Simulation summary

neighbouring Hf_W + O_Se defect pair in a free-standing 2H-WSe2 monolayer | HSE06 (remark: such sites, shapes and spins missed their lab check) | distance from the O atom to its nearest neighbour, W (charge 0): 2.03 Å | Bader charge of the O atom (charge 0): -1.22 e | net spin moment (charge -1): 1 μB | distance from the Hf atom to its nearest neighbour, O (charge -1): 2.07 Å | Bader charge of the Hf atom (charge -1): 1.98 e | distance from the O atom to its nearest neighbour, W (charge -1): 2.05 Å